| formula | symmetry | system | functional | result |
|---|---|---|---|---|
| FeB-type HfSi | Pnma | at 5 GPa | r2SCAN meta-GGA | distance from silicon to the furthest atom in its first coordination sphere 2.848 Å; relative volume change -2.922 % |
| orthorhombic tridymite (SiO2) | #20 | +1.6% uniaxial strain along [100] | HSE06 hybrid DFT | distance from silicon to the furthest atom in its first coordination sphere 1.610 Å; mean ε_trans 0.349 % |
| Si3C | #44 | -4.5% biaxial strain in the (001) plane | r2SCAN meta-GGA | distance from silicon to the furthest atom in its first coordination sphere 2.287 Å; relative change in the (001) interplanar spacing 2.651 % |
| ordered Sn0.25Si0.25Ge0.5 | #42 | +1.5% biaxial strain in the (010) plane | r2SCAN meta-GGA | distance from silicon to the furthest atom in its first coordination sphere 2.591 Å; relative change in the (010) interplanar spacing -1.218 % |